YAlTe3 (Cmc21)
functional: HSE06+D3
calculated band gap Eg: 1.5 eV

N2 Pb1 Zr3 (P-6m2)
functional: r2SCAN meta-GGA
ΔEf: -1.3 eV/atom

K2 Ni2 O7 Ti2 (P-31m)
functional: r2SCAN+U
density: 4.07 g/cm3
formation energy with respect to competing phases: 76 meV per atom

As4 Gd2 K1 Ru8 Si4 (P4/mmm)
functional: r2SCAN meta-GGA
density: 6.72 g/cm3
cohesive energy of the solid: 5.37 eV/atom
N(EF): 0.291 per eV per atom

Rb3TaO4 (Pnma)
functional: r2SCAN meta-GGA
ΔEf: -2.4 eV/atom

Sb7 Te1 (0001) surface (R3m)
functional: r2SCAN+D4
γ_surf: 0.2 J/m²

Al6 Mg9 Na8 P16 Si1 (P1)
functional: r2SCAN meta-GGA
G: 29 GPa
Young's modulus E: 72 GPa

As2 P1 Pd2 Sb1 (001) surface (P2_1)
functional: r2SCAN meta-GGA
NH3 adsorption energy (r2SCAN): -0.24 eV

Cu1 Lu1 Mg3 S5 (Cmcm)
functional: r2SCAN meta-GGA
bulk modulus B0: 76 GPa

Nb1 O4 Rh1 (Cmmm)
functional: r2SCAN meta-GGA
bulk modulus B0: 248 GPa

Al1 Ca1 Li1 Sb1 Se2 Sr1 (R-3m)
functional: r2SCAN meta-GGA
ΔEf: -1.5 eV/atom

Ni3 O8 (10-11) surface (R-3)
functional: r2SCAN meta-GGA
OOH adsorption energy (r2SCAN): 3.80 eV

Al1 Ga1 Te2 (Cm)
functional: an optimally tuned hybrid with spin-orbit coupling
calculated band gap Eg: 2.2 eV

Mo1 O12 Sm6 (R-3)
functional: r2SCAN+rVV10
mean atomic volume: 14 Å³/atom

Fe2CoSn3 (Cmmm)
functional: r2SCAN meta-GGA
bulk modulus B0: 94 GPa

Cr7 O12 Rb3 (C2/m)
functional: HSE06 hybrid DFT
calculated smallest direct band-gap energy Eg,dir: 3.83 eV